TaN in P-6m2, WC-type, equibiaxial tensile strain in the (10-10) plane, relaxed along the plane normal
functional: r2SCAN meta-GGA
volume change (at 12% biaxial strain): 19.2 %
volume change (at 14% biaxial strain): 22.5 %
volume change (at 16% biaxial strain): 25.8 %
volume change (at 17% biaxial strain): 27.5 %
volume change (at 18% biaxial strain): 29.0 %

3R-InSe, Si atom occupying a Se lattice site, at the 3a Wyckoff position with 3 In nearest neighbours, average distance 2.65 Å
functional: DD-RSH-CAM
zero phonon line (electron capture at charge 0): 0.74 eV
relaxation energy (electron capture at charge 0): 0.19 eV
mean phonon energy (electron capture at charge 0): 17 meV
lower bound on the Huang Rhys factor (electron capture at charge 0): 11.2
classical barrier to nonradiative capture (electron capture at charge 0): 0.41 eV
emission peak if radiative (electron capture at charge 0): 0.55 eV

InGaZnO4 (amorphous, low density, 4.75 g/cm³), In atom (bonded to 5 O; 3.89 Å from the defect) at an O vacancy holding one H (charge -1; as H on metal; the missing O was bonded to 1 In and 3 Zn; nearest metals Zn at 1.7 Å, In at 2.0 Å, Zn at 2.3 Å, Zn at 3.1 Å and Zn at 3.2 Å)
functional: HSE06 on r2SCAN geometries
remark: such values missed their lab check, which had only other elements; a learned potential made the glass; it may ionize in a larger cell; metals trap two of the electrons, and in HSE06 such forms are almost never as stable as charge +1
quadrupole coupling C_Q of ¹¹⁵In: -113 MHz

1,3-cyclohexadiene overlayer on rhodium(111), 1.57 nm² cell, chd: 1,3-cyclohexadiene
functional: optB88-vdW//rev-vdW-DF2
remark: not checked against measurements; a forced packing, past saturation
mean adsorption energy per adsorbate (negative if bound) (3.2 per nm²): -1.59 eV

reaction Ti(N(CH3)2)2(NH2)* + H* → Ti(N(CH3)2)(NH2)* + HN(CH3)2* on N/Ti-terminated TiN(100)
functional: RPBE//rev-vdW-DF2
remark: this method puts whole depositions too far uphill
reaction energy (each species adsorbed separately): 0.03 eV

rhombohedral LiNbO3 in R3c, In atom occupying a Li lattice site
functional: DD-RSH-CAM
transition level above valence band (+2/+1): 5.12 eV
transition level below conduction band (+2/+1): 1.17 eV

In placed in a single Ti vacancy 1.3 Å below the γ-TiAl(110) surface with Al termination, indices in the basis of the four-atom cell's lattice vectors
functional: rev-vdW-DF2
remark: this method missed its lab check on pure metals
substitution energy (In taken from gaseous InH3 minus 3/2 H2, Ti returned to solid Ti): -1.83 eV
segregation energy (from the like site 4.2 Å deep, negative if this site is favored): -0.68 eV

sigma-9 (114)[1-10] symmetric tilt grain boundary in bcc Mo containing Si, solute coverage of one atom per 0.84 nm²
functional: RPBE
remark: the same calculation in r2SCAN missed its lab check
segregation energy from a substitutional site in bulk Mo (negative if bound) (most stable site): -1.18 eV

3C-SiC in F-43m, N migration by the interstitial mechanism, path: the lowest for long-range travel, charge +1
functional: DFT (PBEsol)
remark: a change of spin could lower the barrier; not checked against measurements
lowest principal value of the saddle's elastic dipole less the ground state's orientation average (positive if it expands the crystal): -11.1 eV
middle principal value of the saddle's elastic dipole less the ground state's orientation average (positive if it expands the crystal): -4.2 eV
highest principal value of the saddle's elastic dipole less the ground state's orientation average (positive if it expands the crystal): 8.6 eV

amorphous Ga2O3, random O atom, defect-free
functional: r2SCAN with half a core hole
remark: such values missed their lab check; a learned potential made the glass
onset of the O K-edge absorption (where the cross-section reaches 0.25 Mb, with 1 eV broadening, calibrated to ZnO's measured peak, mean over 32 sites): 532.98 eV
onset of the O K-edge absorption (where the cross-section reaches 0.25 Mb, with 1 eV broadening, calibrated to ZnO's measured peak, lowest of 32 sites): 532.26 eV
onset of the O K-edge absorption (where the cross-section reaches 0.25 Mb, with 1 eV broadening, calibrated to ZnO's measured peak, highest of 32 sites): 533.96 eV
scatter (1σ) of the onset of the O K-edge absorption (over 32 sites): 0.34 eV
onset of the O K-edge absorption (where the cross-section reaches 0.25 Mb, with 1 eV broadening, calibrated to ZnO's measured peak, mean over the 28 sites where it's bonded to 3 Ga): 533.01 eV
onset of the O K-edge absorption (where the cross-section reaches 0.25 Mb, with 1 eV broadening, calibrated to ZnO's measured peak, mean over the 4 sites where it's bonded to 4 Ga): 532.81 eV

the reaction CH2NC* + O* → CHNC* + OH* on Co(0001)
functional: r2SCAN+rVV10//rev-vdW-DF2
remark: not checked against measurements
reaction energy (each species adsorbed separately): 0.11 eV

gas-phase dissociative electron attachment e⁻ + GaMe2(SMe) → GaMe2 + SMe⁻
functional: r2SCAN-D4//ωB97X-D3(BJ)
remark: not checked against measurements
thermochemical threshold energy at 0 K: 1.78 eV

Al/Ni-terminated NiAl(110) with adsorbed CH3CHCH2
functional: RPBE//rev-vdW-DF2
remark: the same calculation in rev-vdW-DF2 missed its lab check
adsorption energy (negative if bound): 0.35 eV
formation energy (against CH4(g) and H2(g)): 3.38 eV

H_i near the SiO2/Si0.75Ge0.25(001) interface, Si0.75Ge0.25 strained to Si, depth 0.9 Å in Si0.75Ge0.25 (interface 2), 2-fold Si coordination for q = +1, 1-fold for q = -1
functional: HISS
remark: one site in one model; shallow levels aren't counted
stable charge with the Fermi level at the VBM of Si0.75Ge0.25: 1 e
stable charge with the Fermi level at the CBM of Si0.75Ge0.25: -1 e

reaction [MnF(H2O)5]²⁺(aq) + F⁻(aq) ⇌ [MnF2(H2O)4]⁺(aq) + H2O
functional: ωB97M-V/SMD//B3LYP-D4 with no outer waters
remark: this method missed its lab check; the method's mean absolute error on like measurements is 8.1 log units
log10 of the binding constant at 25 °C: 25.1
standard Gibbs energy of reaction at 25 °C: -143.5 kJ/mol

amorphous SiO2 with 4.1 OH per nm², reaction O-H* + GaMe3 → O-GaMe2* + CH4 (GaMe3 = trimethylgallium), 1.45 nm² cell
functional: r2SCAN+rVV10
remark: not checked against measurements; one patch of a glass that a learned potential made; the slab has a lower form
reaction energy (from the separated reactants to the adsorbed products): -1.79 eV
reaction energy (from the separated reactants to the separated products): -1.68 eV
desorption energy of the gaseous product: 0.11 eV

amorphous Si3N4 surface with 4.3 F atoms and 4.3 NH groups per nm², reaction RuO4 → RuO4* (with its Ru=O added across a bond of the surface's Si, which opens), 1.16 nm² supercell
functional: optB88-vdW//r2SCAN+rVV10
remark: not checked against measurements; its edge-sharing tetrahedra may be unusually reactive; one patch of a glass that a learned potential made; the slab has a lower form
reaction energy (from the separated reactants to the adsorbed products, with the surface annealed): -0.24 eV

La-substituted wurtzite GaN (8.33% cation-site substitution), (0001) thin film, in-plane biaxial strain +2%, one Ga44La4N48 quasirandom supercell, homogeneous ferroelectric switching along the path through the planar h-BN-like configuration
functional: r2SCAN+rVV10
remark: not checked against measurements
switching barrier: 431.5 meV per formula unit
energy of the reversed state relative to the start, with the dopants left in place: 1.3 meV per formula unit
spontaneous polarization (half the charge switched along c): 118.7 μC/cm²

NHN adsorbed on Cu(111)
functional: RPBE//rev-vdW-DF2
remark: the same calculation in rev-vdW-DF2 missed its lab check
formation energy (against NH3(g) and H2(g)): 3.42 eV

sinoite (Si2N2O), vacancy on the N sublattice, spin magnetic moments of 0 and 1 μB in charge states +3 and +2, respectively
functional: HISS
remark: the same atoms are lower as another defect; one charge is never the lowest (negative U); this method missed its lab check
transition level above valence band (+3/+2): 1.35 eV
transition level below conduction band (+3/+2): 6.08 eV

Σ27 (552)[1-10] symmetric tilt grain boundary in CsCl-type RuAl
functional: LDA + Landauer transport
remark: the same calculation in r2SCAN missed its lab check on pure metals' clean boundaries; its magnetic state is unsure
specific resistance of one spin channel alone (spin up): 2.51 fΩ m²
specific resistance of one spin channel alone (spin down): 2.51 fΩ m²

HfZrO4 in Pc, C on O's site next to interstitial H, polar orthorhombic phase, Hf and Zr in alternate (001) planes, charge -1, at a 4-fold site of O, C1 symmetry, local vibrational mode: the highest of 3, mainly a stretch of C-H
functional: r2SCAN meta-GGA
anharmonic fundamental wavenumber (along this mode alone): 2820 cm-1
anharmonic first-overtone wavenumber: 5486 cm-1
anharmonic fundamental wavenumber (with D in place of H): 2103 cm-1
anharmonic H/D wavenumber ratio: 1.341
anharmonic change of the wavenumber (from the harmonic one): -5.1 %

an O vacancy with added H near the interface of amorphous SiO2 on amorphous InGaZnO4, 0.8 Å into the amorphous InGaZnO4 from interface 1
functional: r2SCAN meta-GGA
remark: one site in one model; a lower structure may be missing; the passivant doesn't stay bonded at the defect; includes a wider rearrangement of the stack; not checked against measurements
binding energy (positive if bound) relative to a free H atom (Fermi level at the VBM of amorphous InGaZnO4): 4.88 eV
binding energy (positive if bound) relative to a free H atom (Fermi level at mid-gap of amorphous InGaZnO4): 4.12 eV
binding energy (positive if bound) relative to a free H atom (Fermi level at the CBM of amorphous InGaZnO4): 3.37 eV

gaseous c-Si5H10, name: cyclopentasilane
functional: PBE0-D3(BJ)//ωB97X-D3(BJ)
remark: this method's mean absolute error is over its lab check's limit
adiabatic electron affinity: 0.42 eV

Ti3SiC2 in P6_3/mmc, W atom occupying a Si lattice site
functional: optB86b-vdW on r2SCAN geometries
remark: not checked against measurements
solution energy (against bulk W and bulk Si): 2.26 eV

Sr in place of Hf paired with a vacancy of O at the 180° domain wall on (010) in polar orthorhombic (Pca21) HfO2, with the tetragonal pattern kept and the polar layers in register, charge 0, defect at (0, 0, 0) and (0.25, -0.25, -0.25) of the non-polar parent's cell, 3-fold O site, one defect per 53 Å² of wall, wall moving with oxygen staying in its cation tetrahedron
functional: HSE06 on r2SCAN+rVV10 geometries
remark: not checked against measurements
barrier for the same area of wall without the defect: 0.254 eV

V_O near the SiO2/4H-SiC(11-20) interface, z = 3.9 Å into a-SiO2 (z = 0 at interface 1), bonding neighbors: 2 Si
functional: HSE06 hybrid DFT
remark: one site in one model; one charge is only metastable; not converged with the cell's size; this method missed its lab check; includes rebonding
mass-weighted displacement ΔQ between the charge states (+2/0): 10.2 amu^½ Å

WCl5(g) + 13/2 SiHCl3(g) → WSi2(s) + 9/2 SiCl4(g) + 13/2 HCl(g)
functional: RPBE//rev-vdW-DF2
remark: this method missed its lab check, putting depositions too far uphill
electronic reaction energy: 1.15 eV
reaction free energy with each gas at 1 bar (200 °C): -0.57 eV
reaction free energy with each gas at 1 bar (300 °C): -0.90 eV
reaction free energy with each gas at 1 bar (400 °C): -1.24 eV

gaseous La(NH2)3, name: triamidolanthanum
functional: PBE0-D3(BJ)//ωB97X-D3(BJ)
remark: not checked against measurements
vertical ionization energy: 7.75 eV
adiabatic ionization energy: 7.38 eV
adiabatic electron affinity: 0.27 eV
anion vertical detachment energy: 0.46 eV

reaction Ru(acac)2(CO)2(g) + 9 O2(g) → Ru(s) + 12 CO2(g) + 7 H2(g), acac: acetylacetonate
functional: ωB97M-V with measured sublimation enthalpies
remark: this method missed its lab check
reaction enthalpy at 298 K: -36.69 eV

c-Si, Ti in an interstitial position, charge +1, spin 3/2, about Td symmetry, nucleus: Si with 4 Si at 2.33 to 2.42 Å and 1 Ti at 2.47 Å, 2.47 Å from the atom with the most spin, mean of 4 alike
functional: PBEsol on HSE06 geometries
net spin on the atom (in its Voronoi cell): 0.062 electrons

180° domain wall on the (010) plane of Pca2_1 HfO2, with the tetragonal pattern reversed and the polar layers in register, which is locally Pbca, strained across the polar axis by +1.5% along a and 0% along b
functional: DFT (PBEsol)
remark: not checked against measurements
wall energy: -16.2 mJ/m²
barrier for the whole wall to move one step (with oxygen staying in its cation tetrahedron): 640.8 mJ/m²
change in polarization across the wall (with oxygen staying in its cation tetrahedron): 102.9 μC/cm²